First-principles data

MoP (space group No. 187), unsupported (0001) film with a thickness of 0.8 nm, made, 5 atomic layers, both faces Mo-terminated, with 5.5 N atoms/nm² adsorbed in an ordered layer on the top face, 300 K, current along [11-20] by PBEsol on rescaled r2SCAN geometries (remark: not checked against measurements; for the clean film: functionals differ widely on its moments) -> ballistic conductance ratio G/G_clean (same crystallographic direction) 0.413
NiAl (space group No. 221), unsupported (100) film with a thickness of 0.72 nm, made, 5 atomic layers, both faces Al-terminated, with 6.1 N atoms/nm² adsorbed in an ordered layer on the top face, 300 K, current along [010] by PBEsol on rescaled r2SCAN geometries (remark: not checked against measurements; for the clean film: a slightly lower magnetic state may exist) -> ballistic conductance ratio G/G_clean (same crystallographic direction) 0.654